Computed values

GFN1-xTB (tight binding) run on ordered Sn₀.₃₇₅Ge₀.₆₂₅ [P3m1], at 1 GPa finished: frequency of the lowest Γ-point optical mode (negative values denote imaginary frequencies) = 16.13 cm-1
DFT-PBE run on AlGa₂InSe₆ [R3] finished: density = 5.433 g/cm³, average nearest-neighbour interatomic distance = 2.577 angstrom, a = 6.669 angstrom, length of lattice vector c = 17.97 angstrom, avg. NN distance at the Se site (4 neighbors) = 2.671 angstrom
DFT-PBE run on Tl₄CoEr [Cmcm] finished: a = 4.076 angstrom, b = 17.44 angstrom, length of lattice vector c = 8.453 angstrom
revTPSS run on GaInO₃ [Pm-3m] (remark: doubtful) finished: average DOS within approximately ±0.2 eV of the Fermi level = 0.320 states/eV per atom
DFT-PBE run on AlGa₄InSb₆ [Cm], (001) plane strained biaxially by +1.5% finished: E(ε) − E(0) = 3.294 meV per atom, ⟨σ_∥⟩ (tension positive) = 1.177 GPa
DFT-PBEsol run on InAu₃Ge₄ [P-3m1] finished: average DOS within approximately ±0.4 eV of the Fermi level = 0.408 states/eV per atom
DFT-PBE run on PtPd2NiSi4 [Pm] finished: shortest center-to-vertex distance in the Ni coordination polyhedron = 2.360 angstrom, d_max from Ni to its first coordination shell = 2.499 angstrom
r2SCANh run on vanadium(II) bromide (VBr₂) [P-3m1], constrained to the VI₂ lattice finished: net magnetization = 1.00 Bohr magnetons per atom
DFT-r2SCAN run on W2MoPd3Si3 [I4mm], on the lattice of W2MoGe3Si3 finished: average DOS within approximately ±0.2 eV of the Fermi level = 0.856 states/eV per atom
DFT-PBE run on TiVSi4 [Amm2], -3% uniaxial strain along [001] finished: atomic volume = 13.6 Å^3/atom
DFT (LDA) run on rhombohedral barium titanate [R3m], (0001) plane strained biaxially by -1.2% finished: hole effective mass m_h* harmonically averaged over directions = 1.094 m₀, E(ε) − E(0) = 4.640 meV per atom, ⟨σ_∥⟩ (tension positive) = -4.812 GPa
PBE+U run on V₂Nb₂BaO₁₁ [R-3m] finished: atomic volume = 16.4 Å^3/atom